Calculated properties

The (10-10) face of rhombohedral NaLi6Sc (R-3m) (d_slab = 5.8 Å) was studied in DFT-PBEsol, where its DOS within ~0.2 eV of EF equals 0.907 states/eV per atom.

Within DFT-PBEsol, a neutral oxygen-site vacancy (V_{O}) (4-fold site) in tetragonal ordered Zr0.75Ti0.25O2 (I-42m) (vs. pure elements, 24 atoms/cell) is found to have an E_form of 5.68 eV.

Within DFT-PBE, the (0001) face of hexagonal close-packed Ti (d_slab = 13.7 Å) is found to have a DOS within ~0.2 eV of EF of 1.487 states/eV per atom.

The (110) surface of Ge3Sn (C2/m) (8.0 Å film, hydrogen-capped) was studied in DFT-PBEsol, where its EA equals 3.64 eV.

Within DFT-PBE, the (110) surface of WMo (P4/mmm) (4.5 Å film) is found to have a mean nearest-neighbour (NN) spacing of 2.578 Å, a film thickness (nucleus to nucleus) of 2.122 Å and a separation of the closest pair of atoms of 2.568 Å.

Within MACE-MPA-0 (machine-learned potential), In6Ga2BAl3Sb12 (P1) is found to have a formation enthalpy of -0.04 eV/atom.

Within DFT (LDA), a sheet of W2MoS5Se (Cm) (1 layer) is found to have a computed minimum direct energy gap of 1.780 eV.

The (001) face of Ge-I (H-passivated thin film, t = 7.1 Å) was studied in PBE0@PBE, where its EA equals 2.61 eV.

B3 MgO was studied in DFT (LDA), where its unit-cell parameter a equals 4.524 Å, its theoretical density equals 2.891 g/cc, its mean nearest-neighbour (NN) spacing equals 1.959 Å and its separation of the closest pair of atoms equals 1.959 Å. In experiments on MgO (periclase, Fm-3m), the density is 3.58 g/cm³ (298 K).

Within rev-vdW-DF2, monoclinic AuTlI4 (P21/c) is found to have an average spacing between neighboring layers of 5.967 Å.

trigonal Ge3SSeTe (P3m1) was studied in DFT (LDA), where its formation enthalpy equals -0.22 eV/atom.

The (110) surface of 3C-SiC (F-43m) (20.1 Å film, hydrogen-capped) was studied in HSE06@PBE, where its computed minimum direct energy gap equals 2.530 eV. When bulk SiC (cubic, F-43m) is measured, the smallest direct gap is 6.0 eV (300 K).